{"formula": "Cu(cyclo[CH2CH2CHCHCH2CHCHCH]) adsorbed on Al/Cu-terminated θ-CuAl2(101)", "xc": "rev-vdW-DF2", "shortest bond from adsorbate Cu to surface Al [Å]": 2.43, "shortest bond from adsorbate Cu to surface Cu [Å]": 2.63, "shortest bond from adsorbate C to surface Al [Å]": 2.08, "longest C-C bond length within the adsorbate [Å]": 1.55, "longest Cu-C bond length within the adsorbate [Å]": 2.27}